amorphous InGaZnO4, In atom (bonded to 5 O at 2.04 to 2.32 Å), defect-free, quenched sample 1 | DFT (r2SCAN) (remark: such values missed their lab check, which had only other elements; a learned potential made the glass) | ¹¹⁵In quadrupolar coupling constant C_Q 269 MHz | EFG asymmetry parameter η 0.26